First-principles data

We ran DFT-r2SCAN on Mg2Hg2Se3S [Pm] and found that its G_VRH is 15.96 GPa, its Hill Young's modulus EH is 43.42 GPa, its E_mix (ref. MgHgSe2 and MgHgS2, both Pmn21) is 14.60 meV atom⁻¹, its Hill-averaged Poisson ratio is 0.360, its longitudinal wave velocity of the polycrystalline aggregate is 3.627 km s⁻¹ and its S-wave velocity of the polycrystalline material is 1.698 km s⁻¹.
When Si6CSn2Ge3 [C2] is calculated with DFT-PBEsol, the volume is 20 Å^3/atom.